Simulation summary

1. Co3Mn3AsSbP in P-6, at p = 2.5 GPa: GGA-PBE lattice constant a 6.134 Å, lattice constant c 3.584 Å, density 8.094 g/cm³, mean distance to the nearest neighbour 2.330 Å, shortest distance from Mn to its first shell of neighbours 2.441 Å, longest distance from Mn to its first shell of neighbours 3.078 Å
2. La4CuAlO8 in C2/m: GGA-PBEsol lattice constant a 12.49 Å, lattice constant b 5.344 Å, lattice constant c 5.602 Å, density 6.877 g/cm³, mean distance to the nearest neighbour 2.088 Å, β of the conventional cell 90.37 °